Computed values

Calculations on the (312) surface of Zn5Se4S (I-4) with r2SCAN+rVV10 yield an E_surf of 0.58 J m⁻².
With r2SCAN+rVV10, we obtain for the (201) facet of HgSO4·H2O (No. 33) an E_surf of 0.42 J m⁻².
Calculations on the (31-1) surface of Ca2Ti3O8 (C2/m) with DFT (r2SCAN) yield an E_surf of 0.74 J m⁻².
With r2SCAN+rVV10, we obtain for the (110) facet of RaBrCl (No. 62) (remark: perhaps lowered by a distortion) an E_surf of 0.31 J m⁻².
With DFT-PBEsol, we obtain for the (221) facet of Nb4CoSi (No. 124) (spin-unpolarized) an E_surf of 2.81 J m⁻².
Calculations on the (001) surface of NbNi12Sb3 (Pmm2) (no spin) with DFT (r2SCAN) yield an E_surf of 1.38 J m⁻².
With DFT (r2SCAN), we obtain for the (110) facet of ScIn (No. 123) an E_surf of 1.09 J m⁻².
Calculations on the (011) surface of Co3Al2Ge2 (Immm) with DFT (r2SCAN) yield an E_surf of 1.69 J m⁻².
Calculations on the (10-13) facet of Fe5Si (No. 164) with DFT (r2SCAN) yield an E_surf of 2.45 J m⁻².
With DFT (r2SCAN), we obtain for the (111) facet of Hf3Cr2Ga6 (No. 59) an E_surf of 1.73 J m⁻².
Calculations on the (103) surface of Ho2O2Se (I4/mmm) with DFT (r2SCAN) yield an E_surf of 0.93 J m⁻².
With r2SCAN+rVV10, we obtain for the (110) surface of Hg2ZnS3 (Cmc21) an E_surf of 0.41 J m⁻².
Calculations on the (10-1) facet of Ag2CdSnTe3S (No. 1) with DFT (r2SCAN) yield an E_surf of 0.29 J m⁻².
Calculations on the (111) facet of half-Heusler ScAuSn (No. 216) with DFT (r2SCAN) (remark: may be polar) yield an E_surf of 1.35 J m⁻².
Calculations on the (114) facet of ordered MgSe0.2S0.8 (No. 139) with DFT (r2SCAN) yield an E_surf of 0.61 J m⁻².
With DFT (r2SCAN), we obtain for the (151) facet of Nb2B3 (No. 63) an E_surf of 2.74 J m⁻².
Calculations on the (11-2) facet of BaSrSiSe4 (No. 11) with r2SCAN+rVV10 yield an E_surf of 0.50 J m⁻².
Calculations on the (114) facet of Fe3Co4Si (No. 139) with DFT (r2SCAN) yield an E_surf of 2.51 J m⁻².
Calculations on the (211) surface of Gd2Ru2O7 (Fd-3m) with DFT (r2SCAN) yield an E_surf of 1.66 J m⁻².
With DFT (r2SCAN), we obtain for the (121) surface of GaO (Imm2) an E_surf of 1.14 J m⁻².
With DFT (r2SCAN), we obtain for the (101) facet of Ba2LaFe3O9 (No. 123) an E_surf of 1.14 J m⁻².
With r2SCAN+rVV10, we obtain for the (100) facet of β-CsBiS2 (No. 14) an E_surf of 0.28 J m⁻².
With DFT (r2SCAN), we obtain for the (11-22) facet of rosiaite-type SrSb2O6 an E_surf of 1.08 J m⁻².
With r2SCAN+rVV10, we obtain for the (20-21) facet of BiInO2 (No. 194) an E_surf of 1.02 J m⁻².
With DFT (r2SCAN), we obtain for the (041) facet of Fe5Co (No. 65) an E_surf of 2.78 J m⁻².
With DFT (r2SCAN), we obtain for the (101) facet of MgAlH5 (No. 20) an E_surf of 0.54 J m⁻².
Calculations on the (114) facet of SrTeO4 (No. 88) with DFT (r2SCAN) yield an E_surf of 0.72 J m⁻².
Calculations on the (201) facet of Mn3Fe5 (No. 65) with DFT (r2SCAN) yield an E_surf of 2.31 J m⁻².
Calculations on the (112) surface of Sn3Ge (P-4m2) with DFT (r2SCAN) yield an E_surf of 0.74 J m⁻².
With DFT (r2SCAN), we obtain for the (0001) surface of TiPtAl (P63/mmc) an E_surf of 1.58 J m⁻².
With DFT (r2SCAN), we obtain for the (11-21) surface of LaNi4Ga (P-6m2) (no spin) an E_surf of 1.59 J m⁻².
Calculations on the (001) facet of Zr5Bi (No. 65) with DFT (r2SCAN) yield an E_surf of 1.42 J m⁻².